1. SiMe2(NMe2)2 adsorbed on amorphous SiO2 with 2.1 OSiMe3 and 2.1 OH per nm², 0.69 intact molecules per nm²: HSE06-D3//r2SCAN+rVV10 (remark: not checked against measurements; one small patch, and a learned potential made the glass; the surface is metastable, as it has a lower form) adsorption energy (negative if bound) -0.77 eV